AlTi₇O₁₂ (P1) by GGA-PBEsol (remark: doubtful) => mixing enthalpy with respect to Pbcn Al₂O₃ and Pbcn Ti₂O₃ 23.15 meV/atom
AlTiO₃ (Pnma) by SCAN+rVV10 (remark: doubtful: it includes the strain energy of another functional's geometry) => mixing enthalpy with respect to Pbcn Al₂O₃ and Pbcn Ti₂O₃ 18.93 meV/atom